Simulation summary

- Pd7Ga2O10 in No. 12: r²SCAN density 7.34 g/cm³, energy above competing phases 44 meV/atom, cohesive energy 4.22 eV/atom, states at Fermi level 0.09 per eV per atom
- V3B4 in No. 71: r²SCAN density 5.51 g/cm³, energy above competing phases 6 meV/atom, cohesive energy 6.42 eV/atom, states at Fermi level 0.38 per eV per atom; vs lab value: density = 5.46 g/cm³ (X-ray)
- CdIn2SnP4 in No. 121: r²SCAN density 4.73 g/cm³, energy above competing phases 1 meV/atom, cohesive energy 3.11 eV/atom
- LiPtAsO5 in No. 2: r²SCAN density 6.70 g/cm³, energy above competing phases 41 meV/atom, cohesive energy 4.31 eV/atom
- Rb2LiCu5Se6 in P-4m2: r²SCAN density 5.06 g/cm³, energy above competing phases 25 meV/atom, cohesive energy 3.32 eV/atom, states at Fermi level 0.63 per eV per atom
- InI3 in No. 70: r²SCAN density 4.95 g/cm³, energy above competing phases -102 meV/atom, cohesive energy 2.17 eV/atom; vs lab value: InI3 (P21/c): cohesive energy = 2.06 eV per atom (heats of formation); InI3 (monoclinic, P21/c): density = 4.69 g/cm³ (298 K)
- SmReCo in No. 74: r²SCAN density 12.32 g/cm³, states at Fermi level 0.82 per eV per atom
- SiO2 in No. 178: r²SCAN density 2.20 g/cm³; vs lab value: SiO2 (amorphous, fused quartz glass): density = 2.2 g/cm³ (293 K)
- PaTcGe in No. 62: GGA-PBEsol density 12.14 g/cm³, states at Fermi level 0.81 per eV per atom
- Sc2Os3Si in No. 194: r²SCAN density 11.89 g/cm³, energy above competing phases 106 meV/atom, cohesive energy 6.73 eV/atom, states at Fermi level 0.74 per eV per atom
- LiIn3AlGeSb3 in Pmn21: r²SCAN density 5.23 g/cm³, energy above competing phases 36 meV/atom, cohesive energy 2.90 eV/atom
- Ba4Cu4Sn19 in No. 217: r²SCAN+rVV10 density 6.38 g/cm³, energy above competing phases 53 meV/atom, cohesive energy 3.67 eV/atom, states at Fermi level 0.25 per eV per atom
- Re4Si7 in No. 116: r²SCAN density 10.36 g/cm³, energy above competing phases 74 meV/atom, cohesive energy 6.06 eV/atom
- MgAl8NO13F3 in No. 2: r²SCAN+rVV10 density 3.65 g/cm³, energy above competing phases 121 meV/atom, cohesive energy 5.97 eV/atom, states at Fermi level 0.19 per eV per atom
- YCu3Te3 in R-3: r²SCAN density 6.58 g/cm³, energy above competing phases 45 meV/atom, cohesive energy 3.84 eV/atom; vs lab value: YCu3Te3 (trigonal, P-3): density = 6.4 g/cm³ (directly measured, not X-ray)
- Ta2Zn3Al14Ge in No. 129: r²SCAN density 5.32 g/cm³, energy above competing phases 73 meV/atom, cohesive energy 3.80 eV/atom, states at Fermi level 0.27 per eV per atom
- YScTe2Se2 in No. 2: r²SCAN density 5.42 g/cm³, energy above competing phases 78 meV/atom, cohesive energy 4.48 eV/atom
- Zr4NbN2 in No. 139: GGA-PBEsol density 7.35 g/cm³, energy above competing phases 97 meV/atom, states at Fermi level 0.70 per eV per atom
- LiMgB4 in P6/mmm: r²SCAN density 2.22 g/cm³, cohesive energy 4.78 eV/atom, states at Fermi level 0.215 per eV per atom
- YThB5 in No. 62: r²SCAN density 6.86 g/cm³, energy above competing phases 9 meV/atom, cohesive energy 6.48 eV/atom, states at Fermi level 0.21 per eV per atom
- LiAl2PS2 in No. 119: r²SCAN density 2.17 g/cm³, energy above competing phases 27 meV/atom, cohesive energy 4.21 eV/atom
- GdAsO in No. 44: r²SCAN density 7.20 g/cm³, energy above competing phases -21 meV/atom, cohesive energy 5.72 eV/atom, states at Fermi level 0.11 per eV per atom
- MgBe2O3 in No. 44: r²SCAN density 3.02 g/cm³, energy above competing phases 134 meV/atom, cohesive energy 5.81 eV/atom
- YSbO3 in No. 62: r²SCAN+rVV10 density 5.89 g/cm³, energy above competing phases 149 meV/atom, cohesive energy 5.76 eV/atom
- Cu4B9Se9 in No. 2: r²SCAN density 4.10 g/cm³, cohesive energy 4.48 eV/atom
- La2Cu3Al5 in No. 99: r²SCAN density 5.24 g/cm³, energy above competing phases 21 meV/atom, cohesive energy 4.21 eV/atom, states at Fermi level 0.41 per eV per atom
- InGa3Se4 in No. 62: r²SCAN+rVV10 density 5.21 g/cm³, energy above competing phases 22 meV/atom, cohesive energy 3.47 eV/atom
- InGeI3 in No. 161: r²SCAN+rVV10 density 4.75 g/cm³, energy above competing phases 156 meV/atom, cohesive energy 2.53 eV/atom
- FeCo7 in No. 225: r²SCAN density 8.91 g/cm³, cohesive energy 4.71 eV/atom, states at Fermi level 0.59 per eV per atom
- AcTa2O6 in No. 63: r²SCAN+rVV10 density 8.96 g/cm³, cohesive energy 7.51 eV/atom, states at Fermi level 0.188 per eV per atom
- Y6Al2N in No. 225: r²SCAN density 4.50 g/cm³, energy above competing phases 76 meV/atom, cohesive energy 4.70 eV/atom, states at Fermi level 0.84 per eV per atom
- ZnIn7Ga2ON9 in No. 8: r²SCAN density 6.68 g/cm³, energy above competing phases 41 meV/atom, cohesive energy 3.82 eV/atom